Calculated properties

DFT (r2SCAN) predicts that O interstitial in amorphous Ga-Zn-O (Ga:Zn = 2:1) (charge 0, as a peroxide ion, with O bonded to Ga at 2.06 Å, Ga at 2.22 Å, and O bonded to Ga at 1.95 Å, Ga at 2.08 Å) (remark: a learned potential made the glass) has an internuclear separation of the bonded O–O pair of 1.462 Å, a highest harmonic vibrational frequency of the defect atoms (host fixed) of 929 cm^-1 and an average partial charge of that oxygen from Bader analysis of -0.72 e.
r2SCAN+rVV10 predicts that the reaction O-H* + SiMe3(OEt) → O-SiMe3* + EtOH (first ligand exchange) on hydroxylated monoclinic HfO$_2$($\bar{1}$11) surface with terminal and bridging OH densities of 2.3 and 2.3 nm⁻², respectively (1.31 nm² supercell) (remark: this method missed its lab check on barriers; a higher saddle may lie on the way; other bonds change too) has an activation barrier from an intermediate of 0.88 eV, a relative energy of the transition state (zero = separated reactants) of -0.54 eV, an E$_b$,rev from an intermediate state of 0.77 eV and an overall activation energy, largest rise from any state to a later one, with desorption included of 1.12 eV.